Calculated properties

N vacancy complexed with added oxygen near the interface of a Si<sub>3</sub>N<sub>4</sub> film with its Si(001) substrate, 0.3 Å into the amorphous Si3N4 from interface 1; DFT (r2SCAN) (remark: one site in one model; the defect moves or rebonds away from this site; includes a wider rearrangement of the stack; not checked against measurements); energy required to remove the O atom to a free neutral atom at fixed defect charge -1: 7.42 eV
SiO2 on Si0.75Ge0.25(110) strained to Si, Si dangling bond (backed by three Si, a centre of the Pb family) with added O near the interface, 0.8 Å into the Si0.75Ge0.25 from interface 2; DFT (r2SCAN) (remark: one site in one model; the site was built around H, so may be tight; a lower structure may be missing; the passivant also bonds to other atoms; a nearby site is lower; a lower state of another sort isn't counted; not checked against measurements); energy required to remove the O atom to a free neutral atom at fixed defect charge -1: 5.51 eV
gallium dangling bond back-bonded to three N atoms with an O atom added, near the interface of SiO<sub>2</sub> on the polar faces of Al<sub>0.25</sub>Ga<sub>0.75</sub>N, 0.6 Å into the Al0.25Ga0.75N from interface 1, the metal face, (0001), of Al0.25Ga0.75N against SiO2; HISS (remark: one site in one model; the site was built around H, so may be tight; a lower structure may be missing; the passivant also bonds to other atoms; not checked against measurements); energy required to remove the O atom to a free neutral atom at fixed defect charge 0: 3.96 eV; energy required to remove the O atom to a free neutral atom at fixed defect charge -1: 6.78 eV; O binding energy E<sub>b</sub> (free-atom reference, positive if bound, E<sub>F</sub> at Al<sub>0.25</sub>Ga<sub>0.75</sub>N midgap): 3.56 eV; binding energy relative to an isolated O atom with the Fermi level at the conduction band minimum of Al<sub>0.25</sub>Ga<sub>0.75</sub>N (positive = bound): 6.78 eV
Ge dangling bond (backed by three O) with added O near the interface of GeO2 on Ge(001), 3.6 Å into the amorphous GeO2 from interface 2; hybrid DFT (HSE06) (remark: one site in one model; a nearby site is lower; a lower state of another sort isn't counted; the site was built around H, so may be tight; a lower structure may be missing; the passivant also bonds to other atoms; its rebonding leaves an atom further out short of a bond; not checked against measurements); energy required to remove the O atom to a free neutral atom at fixed defect charge 0: 5.15 eV; binding energy relative to an isolated O atom with the Fermi level at Ge midgap (positive = bound): 5.15 eV
O added to a threefold-coordinated C atom (bonded to three Si) near the interface of SiO<sub>2</sub> with the polar surfaces of 4H-SiC, 1.0 Å into the 4H-SiC from interface 2, the C face, (000-1), of 4H-SiC against SiO2; DFT (r2SCAN) (remark: one site in one model; the site was built around H, so may be tight; a lower structure may be missing; not checked against measurements); energy required to remove the O atom to a free neutral atom at fixed defect charge 0: 3.87 eV; binding energy relative to an isolated O atom (positive if bound) with the Fermi level at the 4H-SiC valence band maximum: 4.22 eV; O binding energy E<sub>b</sub> (free-atom reference, positive if bound, E<sub>F</sub> at 4H-SiC midgap): 3.87 eV
Si dangling bond (backed by two Si and one O) with added O near the interface of HfO2/SiO2 on Si(001), 0.6 Å into the Si from interface 1, the upper (001) face of Si against SiO2; hybrid DFT (HSE06) (remark: one site in one model; the site was built around H, so may be tight; a lower structure may be missing; the passivant also bonds to other atoms; not checked against measurements); energy required to remove the O atom to a free neutral atom at fixed defect charge -1: 6.69 eV; energy required to remove O as a free atom with E<sub>F</sub> at the bottom of the Si conduction band: 6.47 eV